| compound | symmetry | system | theory | remark | result |
|---|---|---|---|---|---|
| Rb2Li5B7O14 | Ama2 | - | r²SCAN | signs depend on the cell's orientation | optical-phonon contribution to the Pockels tensor element r23 0.35 pm/V; optical-phonon contribution to the Pockels tensor element r42 0.12 pm/V; optical-phonon contribution to the Pockels tensor element r13 0.06 pm/V; optical-phonon contribution to the Pockels tensor element r33 0.16 pm/V; optical-phonon contribution to the Pockels tensor element r51 -0.24 pm/V |
| Be2CuGaTe4 | I-42m, #121 | - | r2SCAN and r2SCAN+rVV10 | signs depend on the cell's orientation | optical-phonon contribution to the Pockels tensor element r63 -0.08 pm/V; optical-phonon contribution to the Pockels tensor element r41 0.02 pm/V |
| AgCuIn2Pd2Zr2 | P-4m2, #115 | - | r²SCAN | - | phonon energy ħω below which 50% of the resistivity ρ(77 K) arises 8.0 meV |
| Cu2O2Sr | I4_1/amd, #141 | at 300 kelvin | r²SCAN | - | Λ_median of heat-carrying phonons 9.4 nm; thermal-conductivity-weighted median phonon group velocity 1.9 km s⁻¹; κ-weighted median phonon relaxation time 4.8 ps |
| BaF4Mn | Cmc2_1, #36 | - | PBEsol+U | - | maximum longitudinal piezoelectric stress coefficient 0.46 C/m2; effective d_33 along the optimum direction 13.5 pC/N; maximum shear piezoelectric coefficient d 22.0 pC/N; hydrostatic charge coefficient d_h (absolute value) 4.5 pC/N; effective g_33 along the optimum direction 140 mV m/N; max. thickness-mode k² 3.4 % |
| AgSeTeY | Cmm2, #35 | - | r2SCAN+rVV10 | - | mean force-constant self-term for Ag 36 N/m; mean force-constant self-term for Y 101 N/m; mean force-constant self-term for Te 102 N/m; mean force-constant self-term for Se 88 N/m |
| Ag3C6CoN6 | P-31m, #162 | - | r²SCAN | - | highest phonon frequency ω_max 2266 1/cm; mean vibrational frequency 527 1/cm; Debye temperature Θ_D based on the mean phonon frequency ⟨ω⟩ 1011 K; largest gap in the phonon spectrum 1619 1/cm; E_ZPE 98.0 meV/atom; c_v at 298 K 0.533 J/(g K) |
| Sr2CuO2I2 | I4/mmm | at 600 K | r2SCAN+rVV10 | - | a-axis lattice thermal conductivity of a single 100 nm grain 1.9 W m-1 K-1; grain-interior phonon thermal conductivity parallel to b at 100 nm grain size 1.9 W m-1 K-1; phonon thermal conductivity in the c direction inside one 100 nm grain 0.26 W m-1 K-1 |